| Compound | Symmetry | Functional | Result |
|---|---|---|---|
| Y2Mo3O12 | R-3c | r²SCAN0 | formation energy -2.68 eV per atom |
| Sr2ZrGeO6 | R-3 | DFT (r2SCAN) | magnetic moment 0.00 μB/atom |
| Mg3Pd20Si6 | Fm-3m | DFT (r2SCAN) | formation energy -0.66 eV per atom |
| YGd₂O₃ClF₂ | P4/nmm | r²SCAN+rVV10 | mean atomic volume 14.8 Å³ per atom |